c-BN, Kᵢ defect | DD-RSH-CAM | minimum K–B interatomic distance in charge state +1: 1.59 Å